Calculated properties

Within r2SCAN, an O atom (bonded to 1 In and 2 Ga; 3.91 Å from the defect) at interstitial H (charge -1; as H on metal; nearest metals Ga at 1.7 Å, In at 2.0 Å, In at 2.7 Å, Ga at 3.1 Å and Ga at 3.1 Å) in a-InGaZnO4 model prepared by cooling at 270 K/ps (remark: not checked against measurements; a learned potential made the glass; usually not the lowest form at this charge; without the cell's charged background, about 0.2 eV higher per unit of positive charge; with the core hole its sign may differ) is found to have an initial-state chemical shift of the O 1s binding energy from its mean in the defect-free film of 0.10 eV and a change in the atom's initial-state O 1s binding energy on introducing the defect of -0.03 eV.